At the SevenNet-l3i5 (machine-learned potential) level, the (001) facet of arsenopyrite-type RuSbTe [P2_1/c] (d_slab = 6.1 Å) shows a surface energy σ of 0.65 J/m².
At the PET-OMat-S (machine-learned potential) level, the (110) surface of LiSi2N3 [Cmc21] (4.6 Å film) shows a surface energy σ of 1.61 J/m².